Calculated properties

W7Re [P-4m2] by DFT-r2SCAN => formation enthalpy 0.11 eV per atom
HfZrO4 (hafnium zirconate) [P2_1/c] by CHGNet 0.3.0 (machine-learned potential) => mean atomic volume 13.0 Å³/atom